Calculated properties

Crystal	Symmetry	Theory	Remark	Formation enthalpy [eV per atom]
rhombohedral As4Ga7P2Sb	No. 160	r²SCAN+SOC	doubtful: it includes the strain energy of another functional's geometry	-0.41
MoRuGe	P-6m2	HSE06	-	-0.20
tetragonal Bi2NiO6Ru	No. 123	PBEsol	doubtful	-0.88
cubic Al6Zr	No. 225	OFR2	-	-0.21
orthorhombic PbSe3SnZn	No. 44	r²SCAN-L	doubtful: it includes the strain energy of another functional's geometry	-0.49
RuRh2CoAl4	R-3m	GAM	-	-0.84
tetragonal Cr2Ru3Sn	No. 123	optB88-vdW	doubtful: it includes the strain energy of another functional's geometry	0.21
Ru6BSi2	P-62m	PBEsol	-	-0.29
trigonal Cd2Hg2SSe3	No. 156	PBEsol	-	-0.38
hexagonal CuFeP2Sr2	No. 187	MS0	not the ground state; doubtful: the cell isn't fully relaxed	-0.69
tetragonal CuGe8Hf4Ni3	No. 121	PBEsol	-	-0.55
tetragonal P2Pt2U	No. 129	MACE-MPA-0 (machine-learned potential)	-	-0.66
orthorhombic Al6Pt5	No. 71	SCAN	-	-1.20
cubic Cu2Ge	No. 225	PBEsol	-	0.13
SrCuSCl	P4/nmm	OFR2	-	-1.48
tetragonal Au4Mo	No. 87	MACE-MPA-0 (machine-learned potential)	-	0.26
Sr2Ag4Si3	I-4m2	OFR2	doubtful: it includes the strain energy of another functional's geometry	-0.27
C10H8ClNO2S	P-1	r²SCAN+D3(BJ)	-	-0.13
monoclinic As2Bi6SbSn3	No. 12	PET-MAD-S 1.6 (machine-learned potential)	-	0.13
tetragonal Hf2Ta5	No. 139	MACE-MPA-0 (machine-learned potential)	-	0.05
hexagonal MgPd2Zr	No. 194	PBEsol	-	-0.65
CoAu7Si2	I4/mmm	MACE-MPA-0 (machine-learned potential)	-	0.11
ZnBi2O6	C2/m	rSCAN	doubtful: it includes the strain energy of another functional's geometry	-0.93
orthorhombic Au5Fe2Si	No. 55	PBEsol	not the ground state	0.17
cubic MoSe3Sr	No. 221	r2SCAN	-	-0.85
trigonal NbTaZr	No. 156	MS1	-	0.09
orthorhombic Ag2CdPd4	No. 71	HSE06	-	-0.26
orthorhombic Al2CoPd6	No. 69	MACE-MPA-0 (machine-learned potential)	not the ground state	-0.52
cubic FNSi2Zn6	No. 225	r2SCAN	-	0.23
hexagonal N2Sc3Sn	No. 194	LDA	-	-2.04
triclinic AuCu4Ni2	No. 2	optB86b-vdW	doubtful: it includes the strain energy of another functional's geometry	0.01
tetragonal Al3Co2Ni	No. 123	r2SCAN	-	-0.57